Computed values

We ran hybrid DFT (HSE06) on the (001) surface of Ca5Se4S (Immm) (ending in half a plane of CaSe over CaS, from the bulk band edges) and found that its VBM depth below vacuum is 5.29 eV. We ran hybrid DFT (HSE06) on the (010) surface of Mn(SO<sub>4</sub>)<sub>2</sub> (manganese disulfate) (C2/m) (terminated by 2 O, with MnS<sub>2</sub>O<sub>4</sub> beneath, from the bulk band edges) and found that its VBM depth below vacuum is 9.69 eV. When the (100) surface of Sn5O6 (P21/c) (ending in Sn over O and O, from the bulk band edges) is calculated with hybrid DFT (HSE06), the VBM depth below vacuum is 5.16 eV. When the Ta<sub>2</sub>Pt<sub>3</sub>S<sub>8</sub> (110) surface (Pbam) (Pt-terminated, with S, S and Ta beneath, from the bulk band edges) is calculated with hybrid DFT (HSE06), the VBM depth below vacuum is 5.86 eV.